Relaxed structures from a DFT study of La at the coincidence interface of Cu(111) with bcc Ta(110)

They can include metastable forms and reference structures, such as a clean host or a free molecule. Learned potentials proposed many of the starting structures, and made any amorphous part.

A slab (Cu98LaTa40), relaxed in r2SCAN with the first 24 atoms held:
139
Lattice="7.5846 4.379 0 -2.5282 8.7579 0 0 0 34.55" pbc="T T F"
Ta 2.571 2.145 13.294
Ta 0.338 3.872 13.345
Ta 3.619 4.77 13.299
Ta 6.896 5.652 13.312
Ta 4.634 7.392 13.348
Ta -0.975 8.268 13.334
Ta 3.338 11.817 13.331
Ta 1.357 6.507 13.406
Ta 2.33 9.189 13.396
Ta 5.619 10.016 13.38
Cu 1.108 2.26 15.534
Cu 3.913 2.434 15.518
Cu 2.27 4.449 15.52
Cu 5.094 4.63 15.534
Cu 7.554 4.444 15.601
Cu 3.554 6.615 15.607
Cu 6.22 6.824 15.617
Cu 0.084 9.008 15.596
Cu -1.296 6.775 15.698
Cu 4.904 8.844 15.705
Cu 3.815 10.988 15.722
Cu -0.196 4.642 15.753
Cu 1.112 6.769 15.916
Cu 2.482 8.844 15.901
La 5.159 7.604 4.037
Ta 0.961 1.698 6.448
Ta 4.174 2.566 6.45
Ta 5.033 12.232 6.443
Ta 1.958 4.348 6.46
Ta 5.255 5.17 6.487
Ta -0.353 6.103 6.459
Ta 3.029 6.973 6.509
Ta 0.706 8.702 6.469
Ta 3.984 9.63 6.509
Ta 6.249 7.831 6.605
Ta 2.582 2.14 8.699
Ta 0.316 3.906 8.73
Ta 3.595 4.761 8.715
Ta 6.907 5.63 8.719
Ta 1.331 6.53 8.723
Ta -0.933 8.274 8.72
Ta 2.334 9.158 8.741
Ta 3.353 11.778 8.691
Ta 4.603 7.399 8.773
Ta 5.625 10.05 8.754
Ta 0.96 1.706 11.026
Ta 4.229 2.576 11.024
Ta 1.961 4.343 11.038
Ta 5.24 5.206 11.037
Ta 5.003 12.218 11.042
Ta -0.309 6.081 11.089
Ta 2.963 6.973 11.075
Ta 6.253 7.836 11.068
Ta 0.701 8.703 11.069
Ta 3.979 9.601 11.091
Cu 3.726 3.844 17.624
Cu -0.077 1.615 17.683
Cu 2.477 1.67 17.659
Cu 1.169 3.799 17.703
Cu 6.256 3.814 17.702
Cu 4.982 6.001 17.69
Cu -1.31 8.219 17.735
Cu 2.443 5.965 17.789
Cu 3.728 8.139 17.84
Cu 6.231 8.173 17.793
Cu 2.457 10.407 17.786
Cu 5 10.359 17.796
Cu -0.107 5.995 17.875
Cu 1.171 8.217 17.881
Cu 1.206 0.915 19.777
Cu -0.061 3.08 19.808
Cu 2.473 3.103 19.762
Cu 4.987 3.108 19.793
Cu 3.735 5.273 19.797
Cu 6.262 5.281 19.781
Cu 1.183 9.68 19.843
Cu 3.709 9.65 19.846
Cu 4.983 11.851 19.805
Cu -1.354 5.257 19.876
Cu 1.191 5.26 19.85
Cu 2.446 7.449 19.873
Cu 4.988 7.444 19.851
Cu -0.092 7.468 19.876
Cu 1.206 2.369 21.861
Cu 3.724 2.378 21.875
Cu -0.074 4.544 21.906
Cu 2.466 4.552 21.878
Cu 4.995 4.56 21.868
Cu 7.521 4.559 21.862
Cu -1.351 6.739 21.908
Cu 1.182 6.734 21.917
Cu 3.719 6.733 21.902
Cu 6.258 6.739 21.886
Cu -0.078 8.94 21.895
Cu 2.446 8.931 21.906
Cu 4.971 8.922 21.912
Cu 3.717 11.126 21.88
Cu -0.063 1.631 23.94
Cu 2.461 1.635 23.946
Cu 1.198 3.817 23.949
Cu 3.727 3.823 23.945
Cu 6.254 3.822 23.94
Cu -0.08 6.004 23.968
Cu 2.455 6.003 23.96
Cu 4.989 6.006 23.952
Cu -1.338 8.199 23.954
Cu 1.185 8.196 23.965
Cu 3.713 8.192 23.966
Cu 6.246 8.193 23.962
Cu 2.455 10.39 23.953
Cu 4.976 10.385 23.962
Cu 1.193 0.904 26.007
Cu -0.072 3.091 26.009
Cu 2.459 3.094 26.008
Cu 4.986 3.094 26.007
Cu -1.343 5.279 26.021
Cu 1.188 5.279 26.017
Cu 3.72 5.282 26.013
Cu 6.252 5.282 26.005
Cu -0.078 7.47 26.02
Cu 2.45 7.468 26.02
Cu 4.98 7.469 26.018
Cu 1.19 9.662 26.014
Cu 3.714 9.659 26.018
Cu 4.981 11.85 26.012
Cu 1.192 2.366 28.049
Cu 4.984 4.556 28.049
Cu 7.512 4.556 28.05
Cu 3.719 2.366 28.051
Cu -0.076 4.553 28.058
Cu 2.455 4.554 28.054
Cu -1.341 6.744 28.06
Cu 1.187 6.743 28.062
Cu 3.716 6.743 28.059
Cu 6.247 6.744 28.052
Cu -0.075 8.934 28.056
Cu 2.451 8.933 28.06
Cu 4.979 8.932 28.061
Cu 3.717 11.124 28.054
